First-principles data

compound & symmetry & case & method & remark & length of the most stretched Ti–N bond at 38.5% shear strain [Å] & length of the most stretched Ti–N bond at 42% shear strain [Å] & length of the most stretched Ti–N bond at 45.5% shear strain [Å] & length of the most stretched Ti–N bond at 49% shear strain [Å] & length of the most stretched Ti–N bond at 52.5% shear strain [Å] \\
\hline
TiN & Fm-3m & in shear on (111) along [11-2], other stresses relaxed & r2SCAN meta-GGA & past the first instability in r2SCAN & 2.409 & 2.449 & 2.489 & 2.532 & 2.577 \\